DFT results

formula & symmetry & case & method & remark & result \\
\hline
ScGeIO6 & P312 & on the lattice of ScPbIO6 & HISS & - & computed energy gap 4.22 eV \\
divanadium hydride & C2/m & - & DFT (PBEsol) & - & atomic volume 9.3 Å³/atom \\
MgCdZn$_{2}$Te$_{4}$ & R3m & - & PET-MAD-S 1.6 (machine-learned potential) & - & B$_{0}$ 41 GPa \\
Ag2HgPbTe4 & I-42m & - & SG4 & - & density of states N(E) averaged over approximately E$_{F}$ ± 0.2 eV 0.275 states/eV per atom \\
ZnBi$_{2}$F$_{8}$ & C2/m & - & G0W0+BSE & - & E$_{B}$ of the lowest-lying direct exciton 1.248 eV; n(589 nm) with excitonic effects 1.698 \\
Sc$_{3}$IrIn$_{2}$Al$_{3}$ & P$\bar{6}$2m & - & PET-OMAD-S (machine-learned potential) & without LO-TO splitting & highest phonon wavenumber at q = 0 (without LO–TO splitting) 354 1/cm \\
Mg$_{2}$Sr & Fd$\bar{3}$m & - & PBEsol+SOC & - & computed energy gap 0.00 eV \\
InAlPAs & Cm & - & r2SCAN meta-GGA & - & atomic volume 24.2 Å³/atom \\
rock salt strontium oxide & Fm$\bar{3}$m & [001]–[110] shear strain: +3.6% & r2SCAN meta-GGA & - & strain energy 3.921 meV atom⁻¹; shear stress component 1.998 GPa \\
TiWN & Imma & - & r2SCAN meta-GGA & - & λ$_{e}$-ph 0.485; 300 K electron mean free path 4.504 nm \\
TiMoC & R$\bar{3}$m & - & SevenNet-0 (machine-learned potential) & without LO-TO splitting & highest phonon wavenumber at q = 0 (without LO–TO splitting) 547 1/cm \\
NiAuCd2 & R3m & - & HISS & - & computed energy gap 0.00 eV \\